Calculated properties

Task: estimate the r2SCAN+U ΔSCF, scaled to measurement result for strontium hafnium oxide (SrHfO3) [#62].
Answer: estimated position of the lowest-energy 4f–5d absorption of trivalent cerium 4.18 eV

Q: What does r2SCAN+U+rVV10 give for Ti4VO8(101) surface [#1]?
A: The specific surface energy is 0.86 J m⁻².

Task: estimate the RPBE result for W2Ga5(201) surface [#127].
Answer: RPBE adsorption energy of H -0.32 eV, OH adsorption energy (RPBE) -0.58 eV and E_ads(H) − E_ads(OH) (RPBE) 0.27 eV

Q: What does r2SCAN give for GdBiO3 [#148]?
A: The incompressibility is 75 GPa.

Q: What does r2SCAN give for orthorhombic lanthanum indium oxide(121) surface [#62]?
A: The r2SCAN E_ads(H2, molecular) is -0.13 eV.

Q: What does HSE06 give for LaGd7Ga8O24 [#8]?
A: The calculated VBM–CBM gap is 5.61 eV.

Q: What does r2SCAN give for Ta8Sn [#71]?
A: The elastic shear modulus is 59 GPa and the Young's modulus is 160 GPa.

Q: What does r2SCAN give for YSc2Mg2(101) surface [#139]?
A: The specific surface energy is 1.07 J m⁻².